First-principles data

Formula & Theory & Remark & Result \\
\hline
amorphous Si52La35Zr13 oxide & r2SCAN with HSE06's shift & a learned potential made the glass & computed Tauc gap energy ET 6.02 eV; n at 633 nm 1.812 \\
non-crystalline Si19.6Al17.4O58.6N4.4 & r2SCAN with HSE06's shift & a learned potential made the glass & computed Tauc gap energy ET 6.11 eV; n at 633 nm 1.588 \\
amorphous Ta41Ti34Hf25 oxide & r2SCAN with HSE06's shift & a learned potential made the glass & computed Tauc gap energy ET 4.38 eV; n at 633 nm 2.207 \\
amorphous Zr$_{0.71}$Ti$_{0.29}$O$_2$ & r2SCAN with HSE06's shift & a learned potential made the glass & computed Tauc gap energy ET 4.37 eV; n at 633 nm 2.257 \\
non-crystalline Zn19.2Ge8.6W7.5Ga2.3O62.4 & r2SCAN with HSE06's shift & a learned potential made the glass & computed Tauc gap energy ET 4.05 eV; n at 633 nm 1.905 \\
amorphous Si79B21 oxynitride with 64% N & r2SCAN with HSE06's shift & a learned potential made the glass & computed Tauc gap energy ET 4.81 eV; n at 633 nm 1.831 \\
amorphous Sb30As15Te31S24 & r2SCAN with HSE06's shift & a learned potential made the glass; this method failed a lab check: Tauc gap, between like materials & computed Tauc gap energy ET 0.837 eV \\
amorphous Si oxynitride with 18% N & r2SCAN with HSE06's shift & a learned potential made the glass & computed Tauc gap energy ET 6.03 eV; n at 633 nm 1.572 \\